When SrB2H6 [R3m] is calculated with optB86b-vdW, the V/N is 10 Å³/atom. When SrCaIBr3 [P21/c] is calculated with r²SCAN+rVV10, the V/N is 33 Å³/atom. When K2YScO4 [C2/m] is calculated with r2SCAN, the ΔE_f is -3.0 eV atom⁻¹. We ran r2SCAN on Ti3B2C2 [R-3m] and found that its current spin polarization P (majority minus minority) is 0.0 %.